With HSE06, we obtain for Mg2HgZn2Se5 (space group C2) a net spin moment of 0.0 μB per atom. Calculations on Zn4B6O12Se (space group I-43m) with r2SCAN yield a net spin moment of 0.0 μB per atom. Calculations on LiLaNdSbO6 (space group P-1) with r2SCAN (remark: 4f moments left out) yield a net spin moment of 0.0 μB per atom. Calculations on Lu4MgGe4 (space group Pnma) with r2SCAN yield a net spin moment of 0.0 μB per atom.